Computed values

formula; space group; functional; result
C6H16BrN; P21; r2SCAN+rVV10 shifted to the HSE06 gap; "refractive index (589 nm, 44° from c) 1.61; principal refractive index at 589 nm (18° from a) 1.62; refractive index for 589 nm light polarised parallel to the b-axis 1.62"
Sb2SiTe4; R-3m; r2SCAN+rVV10 shifted to the HSE06 gap; "real part of the refractive index at 589 nm with the electric field perpendicular to c 3.76; refractive index for 589 nm light polarised parallel to the c-axis 4.20"
K3SmTb2Te6; C2/m; r2SCAN+rVV10 shifted to the HSE06 gap; "refractive index at 589 nm normal to the ab plane 2.59; refractive index for 589 nm light polarised parallel to the b-axis 2.92; refractive index along the a axis at 589 nm 2.92"
AgPuI4; P2/m; r2SCAN+rVV10 shifted to the HSE06 gap; "principal refractive index at 589 nm (26° from a) 2.22; refractive index (589 nm, 24° from c) 2.24; refractive index for 589 nm light polarised parallel to the b-axis 2.30"